{"formula": "YBi4S7", "sg": "Cm", "xc": "r2SCAN+rVV10", "cell volume per atom [Å^3/atom]": 25.6}